When an O atom (neighbours Ga at 1.84 Å (which has 4 O), Ga at 1.86 Å (4 O), Zn at 2.01 Å (4 O); 2.18 Å from the defect) at an O vacancy (charge +2; the missing O was bonded to 2 Ga and 1 Zn; nearest metals Ga at 2.0 Å, Ga at 2.3 Å, Ga at 2.6 Å, Zn at 2.7 Å and In at 3.4 Å) in amorphous 1:4:1 indium-gallium-zinc oxide is calculated with HSE06 ΔSCF on r²SCAN geometries (remark: not checked against measurements; a learned potential made the glass; includes a lasting rearrangement of the glass; without the cell's charged background, about 0.2 eV higher per unit of positive charge), the oxygen 1s core-level binding energy minus its mean value in the film without defects is 0.43 eV.
We ran r²SCAN ΔSCF on r²SCAN+rVV10 geometries on an O atom (in a molecule with no bond to the surface; bonded to C; accepting 2 H bonds from O) of intact adsorbed tBuCOOH on hydroxyl-covered (0001) face of alpha-Al2O3 bearing 15.3 bridged OH groups per square nanometre (adsorption density 0.73 nm⁻²) (remark: not checked against measurements) and found that its core-level O 1s binding-energy shift (relative to O bonded to C in gaseous tBuCOOH) is -1.46 eV, its initial-state part of the O 1s shift (relative to O bonded to C in gaseous tBuCOOH) is -0.38 eV and its final-state (screening) part of the O 1s shift (relative to O bonded to C in gaseous tBuCOOH) is -1.08 eV.
When an O atom (bonded to C and Si, and to Cu of the surface; one of 2 alike) of intact adsorbed Si(OMe)4 on Cu(111) (clean surface) (adsorption density 1.14 nm⁻²) is calculated with PBEsol ΔSCF on r²SCAN+rVV10 geometries (remark: not checked against measurements), the core-level O 1s binding-energy shift (relative to O bonded to C and Si in gaseous Si(OMe)4, after adding the adsorbate-free surface's work function) is -0.26 eV.
When an O atom (neighbours Ga at 1.85 Å (which has 4 O), Ga at 1.89 Å (4 O), Ga at 1.89 Å (4 O)) in non-crystalline In-Ga oxide of metal composition In:Ga = 1:5 (undefected host, quenched structure no. 4) is calculated with LAK ΔSCF on r²SCAN geometries (remark: not checked against measurements; a learned potential made the glass), the oxygen 1s core-level binding energy minus its mean value in the film without defects is 0.38 eV.
We ran r²SCAN ΔSCF on HSE06 geometries on an O atom (bonded to 2 Si at 1.62 to 1.63 Å with an angle of 136°; 4.8 Å from the defect's centre; 2.6 Å into the amorphous SiO2 from the interface) at an O vacancy (charge 0; 4.8 Å into the amorphous SiO2 from the interface) in a stack of amorphous Al2O3 on amorphous SiO2 (remark: atoms' shifts narrowly missed their lab check; one small model of the interface) and found that its O 1s core-level shift (CLS) referenced to the same atom in the defect-free cell is -0.06 eV.
We ran HSE06 ΔSCF on r²SCAN geometries on an O atom (neighbours Ga at 1.83 Å (which has 3 O), Ga at 1.98 Å (5 O), Ga at 2.07 Å (5 O); 2.87 Å from the defect) at an O vacancy (charge 0; the missing O was bonded to 2 Ga and 1 Zn; nearest metals Ga at 1.5 Å, Ga at 1.6 Å, Zn at 1.6 Å, Zn at 3.7 Å and Ga at 3.8 Å) in amorphous Ga-Zn oxide (Ga:Zn = 2:1) (remark: not checked against measurements; a learned potential made the glass) and found that its oxygen 1s core-level binding energy minus its mean value in the film without defects is -0.73 eV.
We ran PBEsol ΔSCF on r²SCAN+rVV10 geometries on an O atom (in OH; bonded to H, and to 2 Pt of the surface) of the adsorbed product of the step H2O → OH* + H* (H2O dissociates at a bond to H) on Pt(111) (clean surface) (adsorption density 0.94 nm⁻²) (remark: not checked against measurements; the program warned about the relaxation's electronic state; the product may have lower forms) and found that its EB(O 1s) + Φ(adsorbate-free surface) − EB(O 1s of O bonded to 2 H in gas-phase H2O) is -3.50 eV.
We ran r²SCAN ΔSCF on HSE06 geometries on an O atom (bonded to 3 Si at 1.76 to 1.79 Å; 2.4 Å from the defect's centre; 1.3 Å into the amorphous SiO2 from the interface at the N face (000-1) of GaN) at an O vacancy (charge +2; 2.7 Å into the amorphous SiO2 from the interface at the N face (000-1) of GaN) in a stack of GaN/SiO2 heterostructure formed on the polar surfaces of GaN (remark: atoms' shifts narrowly missed their lab check; one small model of the interface) and found that its O 1s core-electron binding energy shift (ΔCEBE), zeroed at the interior average of the amorphous SiO2 film without the defect is 2.51 eV.